DFT results

According to r²SCAN, a neutral Zn vacancy in Mg3ZnTe4 (I-42m) (Zn-rich) has a formation energy E$_f$ of 3.40 eV.
According to r2SCAN+U, a neutral O vacancy in MnTiO3 (R3c) (O-rich) has a formation energy E$_f$ of 5.94 eV.
According to r²SCAN, the neutral Ga vacancy in Ca$_3$Ag$_3$Ga$_8$ (No. 71) (Ga-rich conditions) has a formation energy E$_f$ of 1.42 eV.
At the r2SCAN+rVV10 level, a neutral Mg vacancy in Mg3HgTe4 (P-43m) (Mg-rich) shows a formation energy E$_f$ of 3.84 eV.
At the r2SCAN+rVV10 level, the neutral Pb vacancy in Pb$_4$SnSe$_5$ (No. 166) (Pb-rich conditions) shows a formation energy E$_f$ of 1.24 eV.
At the r²SCAN level, a neutral O vacancy in La5Mo2O12 (C2/m) (O-rich) shows a formation energy E$_f$ of 5.30 eV.
According to r2SCAN+U, a neutral W vacancy in double perovskite Ba2MnWO6 (Fm-3m) (W-rich) has a formation energy E$_f$ of 7.40 eV.
At the r²SCAN level, the neutral N vacancy in SrHf$_4$N$_6$ (No. 63) (N-rich conditions) shows a formation energy E$_f$ of 2.02 eV.
At the r²SCAN level, the neutral Ca vacancy in CaRh$_2$Sn$_2$ (No. 129) (Ca-rich conditions) shows a formation energy E$_f$ of 3.31 eV.
At the r2SCAN+U level, the neutral O vacancy in Li$_2$CuCo$_2$O$_6$ (No. 12) (O-rich conditions) shows a formation energy E$_f$ of 1.82 eV.
At the r²SCAN level, the neutral In vacancy in InS (No. 58) (In-rich conditions) shows a formation energy E$_f$ of 3.92 eV.
At the r²SCAN level, the neutral Pd vacancy in PdCu (No. 141) (Pd-rich conditions) shows a formation energy E$_f$ of 1.23 eV.
At the r²SCAN level, the neutral Pt vacancy in Ni$_3$Pt$_7$ (No. 12) (Pt-rich conditions) shows a formation energy E$_f$ of 1.05 eV.
According to r²SCAN, a neutral Si vacancy in TiVSiC (P-3m1) (Si-rich) has a formation energy E$_f$ of 2.05 eV.
According to r²SCAN, the neutral Ga vacancy in fluorite-type AuGa$_2$ (Ga-rich conditions) has a formation energy E$_f$ of 0.91 eV.
According to r²SCAN, the neutral C vacancy in ZrTa$_2$C$_3$ (No. 164) (C-rich conditions) has a formation energy E$_f$ of 0.51 eV.